First-principles data

Task: estimate the r2SCAN-L result for Al₄As₃In₂N₃ (P3m1, #156).
Answer: volume 18.0 Å3/atom

Task: estimate the r2SCAN result for LN-type O₃SnZn (uniaxially strained by +2.25% along [0001]) (remark: without LO-TO splitting).
Answer: ω_max(Γ) 691 cm⁻¹

Task: estimate the rSCAN result for HfN₄TiW₂ (Pmm2, #25).
Answer: net spin moment 0.04 μB per atom

Task: estimate the evGW0@r2SCAN result for Al₃As₂N (I4̄m2, #119) ((001)-plane biaxial strain: +4.5%, cell clamped out of plane).
Answer: calculated smallest valence-to-conduction band gap at the same k-point 1.386 eV